Computed values

1. amorphous In-Ga-Zn oxide (In:Ga:Zn = 1:3:2), O atom (bonded to 1 In, 1 Ga and 1 Zn; 2.73 Å from the defect) at an O vacancy with one H 2.1 Å away (charge -1; as H on metal; the missing O was bonded to 1 In, 1 Ga and 1 Zn; the metals nearest to the vacant site are Zn at 1.5 Å, Ga at 1.6 Å, In at 2.4 Å, Ga at 3.1 Å and Zn at 3.3 Å): HSE06 on r2SCAN geometries (remark: such values missed their lab check; a learned potential made the glass; the structure isn't a minimum in HSE06; metals trap two of the electrons, and in HSE06 such forms are almost never as stable as charge +1) C_Q(¹⁷O) 4.25 MHz
2. amorphous indium-gallium oxide (3:1 In:Ga), O atom (bonded to 4 In; to 3 In without the defect; 3.65 Å from the defect) at an O vacancy (charge +2; the missing O was bonded to 3 In and 1 Ga; nearest metals In at 2.0 Å, In at 2.0 Å, Ga at 2.2 Å, In at 2.6 Å and Ga at 3.7 Å): r2SCAN (remark: such values missed their lab check; a learned potential made the glass; the sign means little, as η is near 1) C_Q(¹⁷O) -1.66 MHz, η_Q 0.95